First-principles data

A nanosheet of gallium sulfide (GaS) was studied in HSEsol, where its computed electronic band gap equals 3.29 eV.
A nanosheet of Al3Ga5Te2Se2S4 was studied in DFT (PBE), where its computed electronic band gap equals 1.68 eV.
Within revTPSS, a nanosheet of Zr2Se3S in Cm (1 monolayer) is found to have a computed electronic band gap of 0.48 eV.
Within DFT (PBEsol), the (11-20) surface of ScAlO3 in R3c (5.1 Å film) is found to have a computed electronic band gap of 3.68 eV.